Calculations on Tc(Zr) in monoclinic zirconium(IV) oxide (net magnetization 2 μB (q = -1), 1 μB (q = -2)) with DD-r2SCAN (remark: the spin is unsure) yield a transition level above valence band (-1/-2) of 5.20 eV and a transition level below conduction band (-1/-2) of 0.81 eV.
Calculations on Na_i point defect near the SiO₂-on-Si₃N₄ interface (on the a-Si₃N₄ side, 4.4 Å from interface 2, bonds to N: 4 at charge +1, 4 at charge -1) with r2SCAN (remark: one site in one model; shallow levels aren't counted) yield a stable charge with the Fermi level at the VBM of amorphous Si3N4 of 1 e and a stable charge with the Fermi level at the CBM of amorphous Si3N4 of -1 e.
Calculations on randomly distributed substitutional Hf on Si sites in nickel monosilicide (NiSi) [Pnma] (24% of Si sites, equivalent to 12.0 per 100 total lattice sites, no thermal vibrations, isotropic average) with LDA + Kubo-Greenwood on PBEsol geometries (remark: the lattice partly rebuilt itself on relaxing; a cell changed shape, which a film might not allow; not fully relaxed) yield a residual resistivity of 198 μΩ cm and a residual resistivity per defect concentration of 17 μΩ cm per % of sites.
Calculations on an O atom (bonded to 2 In and 1 Zn; 1.93 Å from the defect) at interstitial H (charge +1; as a hydroxyl; nearest metals Ga at 2.4 Å, Zn at 2.4 Å, Zn at 2.7 Å, In at 3.0 Å and In at 3.2 Å) in amorphous multicomponent oxide with In, Ga and Zn cations in a mole ratio of 3:1:1 with r2SCAN (remark: such values missed their lab check; a learned potential made the glass) yield a quadrupole coupling C_Q of ¹⁷O of 4.32 MHz and a field-gradient asymmetry η of 0.53.
Calculations on a shorted capacitor of wurtzite AlN (0001) on Pt(111) and under Ti-ended TiN(111) (8 cation planes thick, fcc Pt and rock-salt TiN strained to fit the film, abrupt single-domain model) with RPBE on r2SCAN+rVV10 geometries (remark: not checked against measurements; an electrode reconstructed) yield a difference between the polarities in the two interfaces' mean electron barrier (polarized up minus down) of 0.17 eV and an energy difference between the polarities (polarized up minus down) of 3.13 J/m².
With r2SCAN+rVV10, we obtain for a shorted capacitor of wurtzite Al0.67Sc0.33N (0001) on Pt(111) and under Nb-ended NbN(111) (8 cation planes thick, ordered alloy with zigzag chains of the rarer cation, fcc Pt and rock-salt NbN strained to fit the film, abrupt single-domain model) (remark: not checked against measurements) a lower principal strain of the bottom electrode to fit the film (positive if tensile) of 1.3 %, a higher principal strain of the bottom electrode to fit the film (positive if tensile) of 1.8 %, a lower principal strain of the top electrode to fit the film (positive if tensile) of 4.5 % and a higher principal strain of the top electrode to fit the film (positive if tensile) of 5.0 %.
With r2SCAN with half a core hole, we obtain for an O atom (neighbours Zn at 1.97 Å (which has 4 O), Zn at 1.98 Å (4 O), Zn at 2.00 Å (4 O), Zn at 2.02 Å (4 O)) in a-In-Zn-O (cation ratio In:Zn = 1:2) (sample 1, generated by quenching, no defect introduced, smeared by 1 eV, energy axis anchored to the peak position measured for ZnO) (remark: such values missed their lab check; a learned potential made the glass) an onset of the O K-edge absorption (where the cross-section reaches 0.25 Mb) of 532.10 eV, a centroid of the O K-edge absorption (over 528 to 548 eV) of 538.48 eV and a peak energy of the O K-edge absorption (the only peak) of 536.9 eV.
Calculations on a free-standing (101) film of 6 cation layers cut from tetragonal (P42/nmc) HfO2 (indexed on a 3.6 × 3.6 × 5.2 Å cell, with 2 H2O taken up on each face, doped with 1 Ti for Hf per 45 Å² cell, dopants in the second cation layer at the face with the lower vacuum level before doping) with PBEsol on r2SCAN+rVV10 geometries (remark: not checked against measurements; the doped film is only metastable; sensitive to the arrangement of H) yield a change on doping in the vacuum-level step (face with the higher vacuum level before doping minus face with the lower vacuum level before doping) of 0.44 eV.
With HSE06, we obtain for Re(Zn) in ordered Mg₀.₅Zn₀.₅O [Pmc2₁] (ordered alloy) a distance from the Re atom to its nearest neighbour, O (charge +4) of 1.77 Å, a displacement of the Re atom from the lattice site (charge +4) of 0.27 Å, a distance from the Re atom to its nearest neighbour, O (charge +3) of 1.84 Å, a displacement of the Re atom from the lattice site (charge +3) of 0.30 Å, a distance from the Re atom to its nearest neighbour, O (charge +2) of 1.89 Å and a displacement of the Re atom from the lattice site (charge +2) of 0.36 Å.
Calculations on substitutional phosphorus on the sulfur sublattice of a suspended 2H-WS₂ monolayer at 2% compressive biaxial strain with rev-vdW-DF2 (remark: depends on the cell's size; a carrier spreads over the cell; not checked against measurements) yield a formation energy when neutral (from black P and α-S) of 2.06 eV.
Calculations on V_O + 2 F near the a-HfO₂/a-SiO₂ interface (at a depth of 1.5 Å in amorphous SiO₂ from interface 1) with HSE06 (remark: one site in one model; shallow levels aren't counted) yield a stable charge across the gap of amorphous HfO2 of 0.00 e.
With RPBE//rev-vdW-DF2, we obtain for SiHCl₃(ads) → SiCl₃(ads) + H(ads) on Ti₅Si₃(0001) with mixed Si/Ti termination (remark: not checked against measurements; the program warned about an electronic state) a reaction energy (each species adsorbed separately) of -1.26 eV.